{"compound": "scotlandite (lead(II) sulfite)", "method": "DFT (r2SCAN)", "average on-site harmonic force constant for lead [N/m]": 66, "average on-site harmonic force constant for sulfur [N/m]": 694, "average on-site harmonic force constant for oxygen [N/m]": 250}
{"compound": "ZnScCrS4", "space_group": "Imma", "method": "DFT (r2SCAN)", "average on-site harmonic force constant for zinc [N/m]": 97, "average on-site harmonic force constant for scandium [N/m]": 154, "average on-site harmonic force constant for chromium [N/m]": 169, "average on-site harmonic force constant for sulfur [N/m]": 142}
{"compound": "KMg(NH)(NH2)", "space_group": "Pnma", "method": "DFT (r2SCAN)", "average on-site harmonic force constant for potassium [N/m]": 37, "average on-site harmonic force constant for magnesium [N/m]": 194, "average on-site harmonic force constant for nitrogen [N/m]": 441, "average on-site harmonic force constant for hydrogen [N/m]": 246}
{"compound": "BaSr3Co4O12", "space_group": "P1", "method": "r2SCAN+U", "average on-site harmonic force constant for barium [N/m]": 112, "average on-site harmonic force constant for strontium [N/m]": 80, "average on-site harmonic force constant for cobalt [N/m]": 545, "average on-site harmonic force constant for oxygen [N/m]": 193}
{"compound": "strontium orthogermanate (Sr2GeO4)", "space_group": "Ama2", "method": "DFT (r2SCAN)", "average on-site harmonic force constant for strontium [N/m]": 117, "average on-site harmonic force constant for germanium [N/m]": 589, "average on-site harmonic force constant for oxygen [N/m]": 204}
{"compound": "MgCd3S4", "space_group": "P-43m", "method": "r2SCAN+rVV10", "average on-site harmonic force constant for magnesium [N/m]": 111, "average on-site harmonic force constant for cadmium [N/m]": 100, "average on-site harmonic force constant for sulfur [N/m]": 129}
{"compound": "rhombohedral molybdenum(IV) sulfide", "method": "r2SCAN+rVV10", "average on-site harmonic force constant for molybdenum [N/m]": 420, "average on-site harmonic force constant for sulfur [N/m]": 210}
{"compound": "CaNiGa2", "space_group": "Cmcm", "method": "DFT (r2SCAN)", "average on-site harmonic force constant for calcium [N/m]": 71, "average on-site harmonic force constant for nickel [N/m]": 113, "average on-site harmonic force constant for gallium [N/m]": 95}
{"compound": "C3H9AlO9", "space_group": "R-3", "method": "r2SCAN+rVV10", "average on-site harmonic force constant for aluminum [N/m]": 359, "average on-site harmonic force constant for hydrogen [N/m]": 225, "average on-site harmonic force constant for carbon [N/m]": 942, "average on-site harmonic force constant for oxygen [N/m]": 490}
{"compound": "Gd3FeO6", "space_group": "Cmc2_1", "method": "r2SCAN+U", "average on-site harmonic force constant for gadolinium [N/m]": 223, "average on-site harmonic force constant for iron [N/m]": 335, "average on-site harmonic force constant for oxygen [N/m]": 169}
{"compound": "stannite Cu2ZnSiTe4", "method": "r2SCAN+rVV10", "average on-site harmonic force constant for copper [N/m]": 79, "average on-site harmonic force constant for zinc [N/m]": 80, "average on-site harmonic force constant for silicon [N/m]": 169, "average on-site harmonic force constant for tellurium [N/m]": 137}
{"compound": "CuAlCr4S8", "space_group": "F-43m", "method": "DFT (r2SCAN)", "average on-site harmonic force constant for copper [N/m]": 71, "average on-site harmonic force constant for aluminum [N/m]": 186, "average on-site harmonic force constant for chromium [N/m]": 196, "average on-site harmonic force constant for sulfur [N/m]": 162}
{"compound": "CaZnGeO4", "space_group": "Cmcm", "method": "DFT (r2SCAN)", "average on-site harmonic force constant for calcium [N/m]": 154, "average on-site harmonic force constant for zinc [N/m]": 164, "average on-site harmonic force constant for germanium [N/m]": 568, "average on-site harmonic force constant for oxygen [N/m]": 232}
{"compound": "spinel cobalt(II,III) sulfide", "method": "DFT (r2SCAN)", "average on-site harmonic force constant for cobalt [N/m]": 218, "average on-site harmonic force constant for sulfur [N/m]": 187}
{"compound": "C10H10MnN8O6", "space_group": "P-1", "method": "r2SCAN+rVV10", "average on-site harmonic force constant for manganese [N/m]": 138, "average on-site harmonic force constant for carbon [N/m]": 844, "average on-site harmonic force constant for oxygen [N/m]": 455, "average on-site harmonic force constant for nitrogen [N/m]": 703, "average on-site harmonic force constant for hydrogen [N/m]": 235}
{"compound": "YAg(CO3)2", "space_group": "C2/c", "method": "DFT (r2SCAN)", "average on-site harmonic force constant for silver [N/m]": 71, "average on-site harmonic force constant for yttrium [N/m]": 224, "average on-site harmonic force constant for carbon [N/m]": 895, "average on-site harmonic force constant for oxygen [N/m]": 400}
{"compound": "SrCaMgAsP", "space_group": "Cmc2_1", "method": "r2SCAN+rVV10", "average on-site harmonic force constant for strontium [N/m]": 69, "average on-site harmonic force constant for calcium [N/m]": 85, "average on-site harmonic force constant for magnesium [N/m]": 98, "average on-site harmonic force constant for arsenic [N/m]": 98, "average on-site harmonic force constant for phosphorus [N/m]": 105}
{"compound": "β-AgI", "space_group": "P63mc", "method": "r2SCAN+rVV10", "average on-site harmonic force constant for silver [N/m]": 41, "average on-site harmonic force constant for iodine [N/m]": 68}
{"compound": "BiMn(BO3)2", "space_group": "P-1", "method": "r2SCAN+U", "average on-site harmonic force constant for bismuth [N/m]": 149, "average on-site harmonic force constant for manganese [N/m]": 308, "average on-site harmonic force constant for boron [N/m]": 595, "average on-site harmonic force constant for oxygen [N/m]": 306}
{"compound": "Cs2SnAs2O6", "space_group": "P-3m1", "method": "DFT (r2SCAN)", "average on-site harmonic force constant for cesium [N/m]": 47, "average on-site harmonic force constant for tin [N/m]": 349, "average on-site harmonic force constant for arsenic [N/m]": 432, "average on-site harmonic force constant for oxygen [N/m]": 199}
{"compound": "Zr3Rh4", "space_group": "R-3", "method": "DFT (r2SCAN)", "average on-site harmonic force constant for zirconium [N/m]": 142, "average on-site harmonic force constant for rhodium [N/m]": 112}
{"compound": "rutile-type vanadium difluoride", "method": "r2SCAN+U", "average on-site harmonic force constant for vanadium [N/m]": 250, "average on-site harmonic force constant for fluorine [N/m]": 124}
{"compound": "Cu4HfSe4", "space_group": "I-42m", "method": "DFT (r2SCAN)", "average on-site harmonic force constant for copper [N/m]": 57, "average on-site harmonic force constant for hafnium [N/m]": 281, "average on-site harmonic force constant for selenium [N/m]": 138}
{"compound": "BaSb", "space_group": "P-6m2", "method": "r2SCAN+rVV10", "average on-site harmonic force constant for barium [N/m]": 61, "average on-site harmonic force constant for antimony [N/m]": 66}